Calculated properties

Compound  System  Theory  Remark  Binding energy of occupied level 12 (counted from the highest, with levels of like energy grouped) [eV]  Binding energy of occupied level 13 (counted from the highest, with levels of like energy grouped) [eV]  Binding energy of occupied level 14 (counted from the highest, with levels of like energy grouped) [eV]  Binding energy of occupied level 15 (counted from the highest, with levels of like energy grouped) [eV]
gaseous Se(tBu)Cl  name: (tert-butyl)chloroselenium  G0W0@ωB97X-D3(BJ)//ωB97X-D3(BJ)  not checked against measurements  21.3  22.8  25.4  26.3